{"formula": "ScAlCO", "sg": "P63mc", "xc": "LDA", "remark": "doubtful: it includes the strain energy of another functional's geometry", "heat of formation [eV per atom]": -1.91}
{"formula": "InTeS", "sg": "Cmcm", "case": "P = 1.5 GPa", "xc": "r2SCAN", "wavenumber of the lowest-lying optical phonon at the Brillouin zone centre (negative if imaginary) [1/cm]": -64.50}
{"formula": "hexagonal Sc3In", "xc": "PBEsol", "heat of formation [eV per atom]": -0.32}
{"formula": "Cu3Au-type VIr3", "xc": "HSE06", "remark": "without LO-TO splitting", "highest-frequency Γ mode without LO–TO splitting [1/cm]": 193}
{"formula": "CdGa2O4 (cadmium gallate)", "sg": "P-42m", "xc": "LDA", "V/N [Å³ per atom]": 13.6}
{"formula": "Nb2Ta2CN2", "sg": "Imm2", "xc": "PBEsol+DMFT", "highest long-lived on-site d-electron moment in the paramagnetic (PM) phase [Bohr magnetons]": 0.107, "max. instantaneous d moment [Bohr magnetons]": 1.671, "quasiparticle mass enhancement factor m*/mb": 1.051}
{"formula": "Ti2S2SeTe", "sg": "P3m1", "xc": "rev-vdW-DF2", "heat of formation [eV per atom]": -1.24}
{"formula": "Sr3Ti2ZrO9", "sg": "P-3m1", "xc": "HSE06", "heat of formation [eV per atom]": -3.31}
{"formula": "CuHg2AlS4", "sg": "I-42m", "xc": "SCAN", "remark": "doubtful: it includes the strain energy of another functional's geometry", "heat of formation [eV per atom]": -0.56}
{"formula": "La2PdCuGe2", "sg": "P-6m2", "case": "uniaxially strained by +1.6% along [1-100]", "xc": "LDA", "DOS within ~0.2 eV of EF [states/eV per atom]": 0.638}
{"formula": "RbSrCaO6I", "sg": "R3", "case": "at 2.5 GPa", "xc": "HLE16", "average electronic part of the relative permittivity": 2.797, "zero-frequency electronic refractive index (directional average)": 1.673, "double refraction (ne − no)": 0.031}
{"formula": "MgPtIn", "sg": "F-43m", "xc": "PBEsol", "wavenumber of the lowest-lying optical phonon at the Brillouin zone centre (negative if imaginary) [1/cm]": 141.7, "λe-ph": 0.306, "electron mean free path λ (300 K) [nm]": 17.24}
{"formula": "Ti6N", "sg": "Cmmm", "xc": "revTPSS", "heat of formation [eV per atom]": -0.56}
{"formula": "Mg3Pt2Au", "sg": "P4/mmm", "case": "(110) biaxial strain, ε = +0.75%", "xc": "LDA", "DOS within ~0.2 eV of EF [states/eV per atom]": 0.250}
{"formula": "InZn", "sg": "Pmmn", "xc": "PET-MAD-S 1.6 (machine-learned potential)", "V/N [Å³ per atom]": 20.7}
{"formula": "BeCdSeTe", "sg": "Cc", "xc": "TM", "heat of formation [eV per atom]": -0.46}
{"formula": "HfTiSe6", "sg": "Pm", "xc": "LDA", "remark": "doubtful: it includes the strain energy of another functional's geometry", "heat of formation [eV per atom]": -0.93}
{"formula": "PbGe3Si", "sg": "Imm2", "case": "-1.5% uniaxial strain along [010]", "xc": "r2SCAN", "remark": "without LO-TO splitting", "highest-frequency Γ mode without LO–TO splitting [1/cm]": 419}
{"formula": "Sr2AuP", "sg": "Fm-3m", "xc": "LDA", "c44 [GPa]": 27.50, "Poisson's ratio νH in the Hill approximation": 0.256, "polycrystalline P-wave velocity [km s⁻¹]": 3.849, "aggregate shear-wave velocity VS [km s⁻¹]": 2.205, "elastic-constant Debye temperature TD [K]": 251.4}
{"formula": "CaAu2Ge2", "sg": "I4/mmm", "xc": "HISS", "DOS within ~0.2 eV of EF [states/eV per atom]": 0.245}
{"formula": "GaAl2P3", "sg": "P3m1", "case": "P = 2 GPa", "xc": "MS0", "V/N [Å³ per atom]": 20.1}
{"formula": "Ba2RuAlO6", "sg": "Fm-3m", "case": "+1.5% shear strain between [110] and [001]", "xc": "HSE12", "remark": "not the ground state", "wavenumber of the lowest-lying optical phonon at the Brillouin zone centre (negative if imaginary) [1/cm]": 141.2}
{"formula": "ordered MgS0.25Te0.75", "sg": "Amm2", "xc": "SevenNet-l3i5 (machine-learned potential)", "V/N [Å³ per atom]": 31.4}
{"formula": "SnHg4Se2Te3", "sg": "R3m", "xc": "TASK", "DOS within ~0.2 eV of EF [states/eV per atom]": 0.252}
{"formula": "ordered Rb2S0.5Se0.5", "sg": "P4/mmm", "xc": "PET-MAD-S 1.6 (machine-learned potential)", "bulk modulus K [GPa]": 16}
{"formula": "MnGa", "sg": "Cmcm", "case": "+1.2% shear, axes [100] and [010]", "xc": "TM", "magnetic moment per atom [Bohr magnetons per atom]": 1.53}
{"formula": "CaNiCu2", "sg": "R3m", "xc": "r2SCAN", "bulk resistivity × MFP, basal plane [10⁻¹⁶ Ω m²]": 9.858, "c-axis resistivity–mean free path product [10⁻¹⁶ Ω m²]": 23.10}
{"formula": "BeCd2Zn2Te5", "sg": "Imm2", "xc": "r2SCAN", "V/N [Å³ per atom]": 29.8}
{"formula": "Pt5InP", "sg": "P4/mmm", "case": "using the Pt5AlP cell parameters", "xc": "rSCAN", "DOS within ~0.2 eV of EF [states/eV per atom]": 0.150}
{"formula": "ZrSe5", "sg": "Cmcm", "xc": "optPBE-vdW", "V/N [Å³ per atom]": 27.6}
{"formula": "Mg4PdTl", "sg": "I422", "xc": "r²SCAN+rVV10", "V/N [Å³ per atom]": 20.9}
{"formula": "LiTiNO", "sg": "Pmmn", "xc": "GW (G₀W₀@HSE06)", "computed VBM–CBM gap [eV]": 2.46}